r2SCAN+rVV10 gives the reaction Si3H8(g) + H* → SiH3* + Si2H6(g) (exchange with a surface group; the molecule's Si atom gives one of its own H atoms to the leaving group, and takes the surface's) at a surface Si atom on hydrogen-terminated Si(001)-2×1 surface, in-plane strain +3.0% (positive = tensile) (2.51 nm² cell) a lower bound on the transition state's imaginary frequency of 77 cm-1.